Simulation summary

compound, space group, system, method, remark, result
α-titanium nitride bromide, -, electron transport, HSE06 + spin-orbit coupling, -, Seebeck coefficient at 600 K (doping 1e+18 per cm³) -546 μV/K; Seebeck coefficient at 600 K (doping 1e+19 per cm³) -348 μV/K; Seebeck coefficient at 600 K (doping 1e+20 per cm³) -152 μV/K; Seebeck coefficient at 600 K (doping 1e+21 per cm³) -22 μV/K
IrO6Sc3, "R-3, rhombohedral", electron transport, HSE06 + spin-orbit coupling, -, Seebeck coefficient at 600 K (doping 1e+18 per cm³) -798 μV/K; Seebeck coefficient at 600 K (doping 1e+19 per cm³) -599 μV/K; Seebeck coefficient at 600 K (doping 1e+20 per cm³) -401 μV/K; Seebeck coefficient at 600 K (doping 1e+21 per cm³) -201 μV/K
stetindite (cerium(IV) silicate), -, electron transport, r2SCAN + spin-orbit coupling, "The undoped crystal's own electrons and holes change the coefficient by 10 μV/K or more up to 10¹⁸ per cm³ at 900 K, and the second set's often at heavier doping and lower temperature too. Those values hang on the gap, and on giving electrons and holes the same relaxation time. r2SCAN usually makes a gap too narrow. HSE06 gives these bands a gap of 3.09 eV; The electrons are so heavy that they may hop rather than move in bands, which the calculation assumes", Seebeck coefficient at 600 K (doping 1e+18 per cm³) -899 μV/K; Seebeck coefficient at 600 K (doping 1e+19 per cm³) -701 μV/K; Seebeck coefficient at 600 K (doping 1e+20 per cm³) -502 μV/K; Seebeck coefficient at 600 K (doping 1e+21 per cm³) -303 μV/K
NbOI3, C2, electrons, r2SCAN + spin-orbit coupling, "The undoped crystal's own electrons and holes change the coefficient by 10 μV/K or more up to 10¹⁸ per cm³ at 600 K and up to 10¹⁹ at 900 K, and the second set's often at heavier doping and lower temperature too. Those values, of which some even have their sign reversed, hang on the gap, and on giving electrons and holes the same relaxation time. r2SCAN usually makes a gap too narrow. HSE06 gives these bands a gap of 1.42 eV", Seebeck coefficient at 600 K (doping 1e+18 per cm³) -701 μV/K; Seebeck coefficient at 600 K (doping 1e+19 per cm³) -546 μV/K; Seebeck coefficient at 600 K (doping 1e+20 per cm³) -347 μV/K; Seebeck coefficient at 600 K (doping 1e+21 per cm³) -143 μV/K
Ag5SbS4, Cmc21, holes, HSE06 + spin-orbit coupling, -, Seebeck coefficient at 600 K (doping 1e+18 per cm³) 676 μV/K; Seebeck coefficient at 600 K (doping 1e+19 per cm³) 478 μV/K; Seebeck coefficient at 600 K (doping 1e+20 per cm³) 284 μV/K; Seebeck coefficient at 600 K (doping 1e+21 per cm³) 106 μV/K
AlGeNa, "P4/nmm, tetragonal", electron transport, r2SCAN + spin-orbit coupling, "The undoped crystal's own electrons and holes change the coefficient by 10 μV/K or more up to 10²⁰ per cm³ at 300 K, up to 10²⁰ at 600 K and up to 10²⁰ at 900 K, and the second set's often at heavier doping and lower temperature too. Those values, of which some even have their sign reversed, hang on the overlap, and on giving electrons and holes the same relaxation time. r2SCAN can close a real gap. HSE06 gives these bands no gap", Seebeck coefficient at 600 K (doping 1e+18 per cm³) 51 μV/K; Seebeck coefficient at 600 K (doping 1e+19 per cm³) 50 μV/K; Seebeck coefficient at 600 K (doping 1e+20 per cm³) 38 μV/K; Seebeck coefficient at 600 K (doping 1e+21 per cm³) -58 μV/K
O7SeTe2, "Pmn2_1, orthorhombic", hole-type charge carriers, r2SCAN + spin-orbit coupling, -, Seebeck coefficient at 600 K (doping 1e+18 per cm³) 663 μV/K; Seebeck coefficient at 600 K (doping 1e+19 per cm³) 465 μV/K; Seebeck coefficient at 600 K (doping 1e+20 per cm³) 270 μV/K; Seebeck coefficient at 600 K (doping 1e+21 per cm³) 94 μV/K
monazite-type CaSO4, P21/c, electrons, HSE06 + spin-orbit coupling, -, Seebeck coefficient at 600 K (doping 1e+18 per cm³) -497 μV/K; Seebeck coefficient at 600 K (doping 1e+19 per cm³) -302 μV/K; Seebeck coefficient at 600 K (doping 1e+20 per cm³) -132 μV/K
S2Sb, "C2/m, monoclinic", electron transport, HSE06 + spin-orbit coupling, -, Seebeck coefficient at 600 K (doping 1e+18 per cm³) -588 μV/K; Seebeck coefficient at 600 K (doping 1e+19 per cm³) -392 μV/K; Seebeck coefficient at 600 K (doping 1e+20 per cm³) -213 μV/K; Seebeck coefficient at 600 K (doping 1e+21 per cm³) -85 μV/K
CH3NH3AsO2·H2O, "P2_1, monoclinic", electron transport, r2SCAN + spin-orbit coupling, -, Seebeck coefficient at 600 K (doping 1e+18 per cm³) -714 μV/K; Seebeck coefficient at 600 K (doping 1e+19 per cm³) -516 μV/K; Seebeck coefficient at 600 K (doping 1e+20 per cm³) -319 μV/K; Seebeck coefficient at 600 K (doping 1e+21 per cm³) -135 μV/K
Hg2INaO2, "P6_222, hexagonal", hole-type charge carriers, r2SCAN + spin-orbit coupling, -, Seebeck coefficient at 600 K (doping 1e+18 per cm³) 702 μV/K; Seebeck coefficient at 600 K (doping 1e+19 per cm³) 504 μV/K; Seebeck coefficient at 600 K (doping 1e+20 per cm³) 306 μV/K; Seebeck coefficient at 600 K (doping 1e+21 per cm³) 117 μV/K
half-Heusler PdSbSc, -, electron transport, HSE06 + spin-orbit coupling, -, Seebeck coefficient at 600 K (doping 1e+18 per cm³) -30 μV/K; Seebeck coefficient at 600 K (doping 1e+19 per cm³) -415 μV/K; Seebeck coefficient at 600 K (doping 1e+20 per cm³) -285 μV/K; Seebeck coefficient at 600 K (doping 1e+21 per cm³) -107 μV/K
Ag2BeGeS4, "I-4, tetragonal", hole-type charge carriers, HSE06 + spin-orbit coupling, -, Seebeck coefficient at 600 K (doping 1e+18 per cm³) 783 μV/K; Seebeck coefficient at 600 K (doping 1e+19 per cm³) 585 μV/K; Seebeck coefficient at 600 K (doping 1e+20 per cm³) 387 μV/K; Seebeck coefficient at 600 K (doping 1e+21 per cm³) 194 μV/K
LiNb3O8 (lithium triniobate), "Cmcm, orthorhombic", electron transport, r2SCAN + spin-orbit coupling, -, Seebeck coefficient at 600 K (doping 1e+18 per cm³) -654 μV/K; Seebeck coefficient at 600 K (doping 1e+19 per cm³) -455 μV/K; Seebeck coefficient at 600 K (doping 1e+20 per cm³) -259 μV/K; Seebeck coefficient at 600 K (doping 1e+21 per cm³) -77 μV/K
ScSiTe3, "P-31m, trigonal", electron transport, r2SCAN + spin-orbit coupling, "The undoped crystal's own electrons and holes change the coefficient by 10 μV/K or more up to 10¹⁸ per cm³ at 600 K and up to 10¹⁹ at 900 K, and the second set's often at heavier doping and lower temperature too. Those values, of which some even have their sign reversed, hang on the gap, and on giving electrons and holes the same relaxation time. r2SCAN usually makes a gap too narrow. HSE06 gives these bands a gap of 0.97 eV", Seebeck coefficient at 600 K (doping 1e+18 per cm³) -514 μV/K; Seebeck coefficient at 600 K (doping 1e+19 per cm³) -448 μV/K; Seebeck coefficient at 600 K (doping 1e+20 per cm³) -257 μV/K; Seebeck coefficient at 600 K (doping 1e+21 per cm³) -89 μV/K
BaCdFP, "P4/nmm, tetragonal", hole-type charge carriers, r2SCAN + spin-orbit coupling, -, Seebeck coefficient at 600 K (doping 1e+18 per cm³) 668 μV/K; Seebeck coefficient at 600 K (doping 1e+19 per cm³) 470 μV/K; Seebeck coefficient at 600 K (doping 1e+20 per cm³) 273 μV/K; Seebeck coefficient at 600 K (doping 1e+21 per cm³) 85 μV/K